Simulation summary

Ba2GaGeN [P2_1/m], V_N by r2SCAN+rVV10 with HSE06 band edges (remark: further charges may be stable) → trap level Et − Ev (+/0) 0.37 eV, trap depth Ec − Et (+/0) 0.01 eV
ZrMo2O8 [C2/m], N_O, lattice site 4i, frac. coords [0.39, 0, 0.63] by r2SCAN+rVV10 with HSE06 band edges (remark: further charges may be stable) → zero-phonon line for electron capture in charge state 0 2.34 eV, lattice relaxation energy for electron capture by the 0 charge state 1.13 eV, average phonon energy for electron capture in charge state 0 88 meV, lower limit of the Huang-Rhys parameter for electron capture at q = 0 12.9, classical ΔEb for nonradiative electron capture at charge 0 0.32 eV, PL peak position for radiative electron capture by the 0 charge state 1.21 eV
CoSn3 [I41/acd], neutral Sn vacancy, site 32g at 0.2 0.05 0.04, Sn-rich by DFT (r2SCAN) → ΔEf 0.96 eV
δ′-SrSiO3, Li_Sr, site 4e, (x, y, z) = (0.22, 0.1, 0.13), μ limit with the lowest defect E_form by r2SCAN with HSE06 band edges (remark: further charges may be stable) → defect formation energy at mid-gap 0.27 eV
ZnCdTe (90% Zn) [P6_3mc], configurationally random alloy by r2SCAN+rVV10 → volume per atom 28.7 Å³/atom
PbTi3O7 [P2_1/m], V_O, on the 2e position, fractional coordinates 0.83, 0.25, 0.94 by hybrid DFT (HSE06) (remark: further charges may be stable) → trap level Et − Ev (2+/0) 2.64 eV, trap depth Ec − Et (2+/0) 0.67 eV
LiSbS2 [R-3], (4-1-32) surface, terminated by a half-occupied layer of Li6Sb6S10, with S beneath, from the bulk band edges by hybrid DFT (HSE06) → ionization energy 6.20 eV
LaSiP3 [P21/c], C on P's site, site 4e at 0.16 0.06 0.46 by r2SCAN with HSE06 band edges (remark: further charges may be stable) → zero-phonon line energy E_ZPL for capture of a hole by the defect with charge -1 0.66 eV, lattice relaxation energy for hole capture by the -1 charge state 0.21 eV, mean phonon energy of the q → q + 1 hole-capture transition with q = -1 42 meV, lower-bound Huang-Rhys factor for capture of a hole by the defect with charge -1 5.0, classical hole capture barrier (q = -1) 0.24 eV, peak photon energy emitted if hole capture by the -1 charge state is radiative 0.45 eV
LiC2O2 [C2/m], N_O, Wyckoff position 4h (0, 0.26, 0.5) by r2SCAN with HSE06 band edges → 300 K emission peak width (FWHM) for capture of a VBM hole by the -1 charge state 0.65 eV
PbNiF6 [R-3], (10-11) surface, ending in half a plane of Ni over F, from the bulk band edges by hybrid DFT (HSE06) → electron affinity (EA) 7.53 eV
Sb2S3 [C2/m], (20-1) surface, SbS-terminated, with SbS and S beneath, from the bulk band edges by hybrid DFT (HSE06) → ionization energy 5.29 eV
Ba(AsF6)F [P-1], interstitial F by r2SCAN with HSE06 band edges → zero-phonon line for electron capture in charge state 0 4.19 eV, lattice relaxation energy for electron capture by the 0 charge state 2.02 eV, average phonon energy for electron capture in charge state 0 48 meV, lower limit of the Huang-Rhys parameter for electron capture at q = 0 41.8, classical ΔEb for nonradiative electron capture at charge 0 0.59 eV, PL peak position for radiative electron capture by the 0 charge state 2.17 eV